Computed values

Crystal & Symmetry & Functional & Result \\
\hline
In3Sr3Ba & R-3m & r2SCAN & n(Ba 5p) per atom summed over filled states 5.9; barium 5p band centre (filled states only, Fermi level at zero) -13.87 eV; n(In 5s) per atom summed over filled states 1.7; indium 5s band centre (filled states only, Fermi level at zero) -4.97 eV; n(In 5p) per atom summed over filled states 2.9; indium 5p band centre (filled states only, Fermi level at zero) -0.87 eV \\
Rb3Ce3ZrSe8 & R-3m & r2SCAN+rVV10 & n(Rb 4p) per atom summed over filled states 6.0; centre of gravity of the occupied Rb 4p states with respect to the top of the valence band -11.69 eV; n(Ce 5d) per atom summed over filled states 1.7; n(Ce 4f) per atom summed over filled states 1.2; centre of gravity of the occupied Ce 4f states with respect to the top of the valence band -0.26 eV; n(Zr 4d) per atom summed over filled states 2.5 \\
La3IrGe3 & C2/m & r2SCAN & n(Ge 4s) per atom summed over filled states 1.4; germanium 4s band centre (filled states only, Fermi level at zero) -8.50 eV; n(Ge 4p) per atom summed over filled states 2.8; germanium 4p band centre (filled states only, Fermi level at zero) -2.53 eV \\
ZnMg2Ba & R3m & r2SCAN & n(Ba 5p) per atom summed over filled states 6.0; barium 5p band centre (filled states only, Fermi level at zero) -14.32 eV; n(Zn 3d) per atom summed over filled states 10; zinc 3d band centre (filled states only, Fermi level at zero) -7.26 eV \\
In2Pd6B & P4/mmm & r2SCAN & n(Pd 4d) per atom summed over filled states 9.3; palladium 4d band centre (filled states only, Fermi level at zero) -3.41 eV; n(In 5s) per atom summed over filled states 1.1; indium 5s band centre (filled states only, Fermi level at zero) -6.27 eV; n(In 5p) per atom summed over filled states 1.9; indium 5p band centre (filled states only, Fermi level at zero) -3.89 eV \\
Rb4OIBr & Cmcm & r2SCAN+rVV10 & n(Br 4p) per atom summed over filled states 5.7; centre of gravity of the occupied Br 4p states with respect to the top of the valence band -3.98 eV \\
SnLa2O2Se3 & Pnma & r2SCAN & n(La 5d) per atom summed over filled states 1.2; centre of gravity of the occupied La 5d states with respect to the top of the valence band -2.58 eV; n(La 4f) per atom summed over filled states 0.2; centre of gravity of the occupied La 4f states with respect to the top of the valence band -1.77 eV; n(Sn 5s) per atom summed over filled states 1.3; centre of gravity of the occupied Sn 5s states with respect to the top of the valence band -7.90 eV \\
CuV2(PO4)3 & C2 & r2SCAN+U & n(O 2p) per atom summed over filled states 5.0; oxygen 2p band centre (filled states only, Fermi level at zero) -4.89 eV \\